First-principles data

PBEsol on rescaled r²SCAN geometries gives O trapped at a vacancy of Ta in Ta5N6 in P63/mcm (the lowest of the inequivalent Ta sites, O next to 2 Ta and 4 N) (remark: not checked against measurements; the real crystal is probably full of vacancies, unlike this ideal one; includes the vacancy's move to another kind of site; a site further from the vacancy may bind it more) a binding energy of interstitial oxygen to the vacancy excluding ZPE (positive for attraction) of -0.07 eV and a zero-point-corrected vacancy binding energy E$_{bind}$ of interstitial O (ZPE from r2SCAN, positive when binding is favorable) of -0.06 eV.